| Formula | Case | Theory | Remark | Result |
|---|---|---|---|---|
| amorphous In-Ga-Zn-O (In:Ga:Zn = 2:1:3) | O atom (bonded to 3 In and 1 Zn; 3.07 Å from the defect) at an O vacancy (charge +2; the missing O was bonded to 2 In and 2 Zn; nearest metals Zn at 1.8 Å, In at 2.6 Å, Zn at 2.6 Å, In at 2.7 Å and In at 3.4 Å) | r2SCAN meta-GGA | such values missed their lab check; a learned potential made the glass; includes a lasting rearrangement of the glass | quadrupole coupling C_Q of ¹⁷O -2.61 MHz; field-gradient asymmetry η 0.72 |
| amorphous Ga-Zn oxide (Ga:Zn = 1:2) | O atom (bonded to 4 Zn at 1.95 to 2.01 Å), defect-free, quenched sample 7 | r2SCAN meta-GGA | such values missed their lab check; a learned potential made the glass | quadrupole coupling C_Q of ¹⁷O 1.72 MHz; field-gradient asymmetry η 0.51 |
| amorphous In-Ga-Zn-O (In:Ga:Zn = 1:1:4) | O atom (bonded to 1 Ga and 3 Zn at 1.83 to 2.32 Å), sample 5, generated by quenching, no defect introduced | HSE06 on r2SCAN geometries | such values missed their lab check; a learned potential made the glass | quadrupole coupling C_Q of ¹⁷O -2.79 MHz |
| amorphous In-Ga oxide (In:Ga = 1:1) | O atom (bonded to 2 In and 2 Ga; to 1 In and 2 Ga without the defect; 3.08 Å from the defect) at an O vacancy (charge +2; the missing O was bonded to 3 In; nearest metals In at 2.7 Å, In at 2.7 Å, Ga at 2.8 Å, In at 2.9 Å and In at 3.2 Å) | r2SCAN meta-GGA | such values missed their lab check; a learned potential made the glass | quadrupole coupling C_Q of ¹⁷O 3.83 MHz; field-gradient asymmetry η 0.40 |